[AM05+U] CaIn2Se4 in I-4: harmonic mean of the directional hole effective masses = 1.020 mₑ
[SCAN] Li6HgO4 in P42/nmc: harmonic mean of the directional hole effective masses = 2.411 mₑ
[LDA] Sn4S5Se3 in R3m, -2.25% uniaxial strain along [1-100] (remark: doubtful: the gap is so narrow that the bands may be inverted): harmonic mean of the directional hole effective masses = 0.613 mₑ
[LDA] BAl3N4 in Cm: harmonic mean of the directional hole effective masses = 0.845 mₑ
[mBJ] LiAu7O4 in C2/m: harmonic mean of the directional hole effective masses = 0.374 mₑ
[r²SCAN] Sr3ZrTi2O9 in P4/mmm, -1% biaxial strain in the (110) plane (remark: doubtful): harmonic mean of the directional hole effective masses = 1.261 mₑ
[revPBE] Hf3Si3N8 in R3: harmonic mean of the directional hole effective masses = 1.529 mₑ
[PBE+D3(BJ)] AlB3N4 in Imm2, at 1 GPa (remark: doubtful): harmonic mean of the directional hole effective masses = 1.134 mₑ
[AM05] Cs2AgTaS4 in Fddd, -1.5% uniaxial strain along [100]: harmonic mean of the directional hole effective masses = 1.696 mₑ, elastic strain energy = 1.236 meV per atom, stress along the uniaxial loading direction (positive for tension) = -0.832 GPa
[AM05] LiYPCl in R3m: harmonic mean of the directional hole effective masses = 1.543 mₑ
[BLYP] La2ScAlO6 in R-3, -0.8% biaxial strain in the (0001) plane (remark: doubtful): harmonic mean of the directional hole effective masses = 1.696 mₑ
[GGA-PBE] YGe2SbTe5 in P3m1: harmonic mean of the directional hole effective masses = 0.159 mₑ
[GGA-PBE] Pb6SeS5 in C2/m, +0.75% biaxial strain in the (010) plane (remark: doubtful): harmonic mean of the directional hole effective masses = 0.150 mₑ
[LDA] GeSi5N8 in Pm, -2.25% biaxial strain in the (100) plane, other dimensions held: harmonic mean of the directional hole effective masses = 1.169 mₑ, average in-plane normal stress (+ tensile, − compressive) = -14.35 GPa
[GGA-PBEsol] NaBaF3 in Pm-3m: harmonic mean of the directional hole effective masses = 1.993 mₑ, shear modulus (VRH average) = 32.39 GPa, isotropic Young's modulus in the Voigt–Reuss–Hill (VRH) scheme = 82.85 GPa, elastic stiffness constant C11 = 147.1 GPa, elastic stiffness constant C12 = 20.10 GPa
[GGA-PBEsol] Mg3ZnO4 in P3m1, +3% biaxial strain in the (11-20) plane: harmonic mean of the directional hole effective masses = 0.998 mₑ, elastic strain energy = 11.38 meV per atom, average in-plane normal stress (+ tensile, − compressive) = 5.428 GPa
[GGA-PBE] bismuth sulfobromide (BiSBr), 2D slab, -0.75% biaxial strain in its plane (remark: doubtful: the k-points may have missed a band edge, or a crossing of bands): harmonic mean of the directional hole effective masses = 0.815 mₑ
[GLLB-SC] Sc2GaAlO6 in P-6m2: harmonic mean of the directional hole effective masses = 1.250 mₑ
[optB86b-vdW] K3NaTe2O6 in P-3, -3.6% biaxial strain in the (0001) plane: harmonic mean of the directional hole effective masses = 2.180 mₑ
[PBEsol+D3] Al2InN3 in P-3m1, -2% biaxial strain in the (0001) plane: harmonic mean of the directional hole effective masses = 0.668 mₑ
[AM05] Sn2SiGeO8 in Pmmm, -0.5% biaxial strain in the (001) plane: harmonic mean of the directional hole effective masses = 1.806 mₑ, elastic strain energy = 0.953 meV per atom, average in-plane normal stress (+ tensile, − compressive) = -2.882 GPa
[GGA-PBE] gamma-tellurium dioxide, +1% biaxial strain in the (100) plane: harmonic mean of the directional hole effective masses = 3.889 mₑ, elastic strain energy = 0.156 meV per atom, average in-plane normal stress (+ tensile, − compressive) = 0.425 GPa
[r²SCAN] PbSb2O6 in R-3m, at 1.5 GPa: harmonic mean of the directional hole effective masses = 4.442 mₑ
[r²SCAN+D3(BJ)-ATM] KF in Fm-3m, -2% uniaxial strain along [001] (remark: doubtful): harmonic mean of the directional hole effective masses = 2.649 mₑ